DFT results

We ran DFT (r2SCAN) on a Be13Sr(111) slab (space group Fm-3c, #226) (terminated by a half-occupied layer of Be, with 3 Be beneath) and found that its Be surface-atom displacement along the outward normal, referenced to the slab center is -0.15 Å.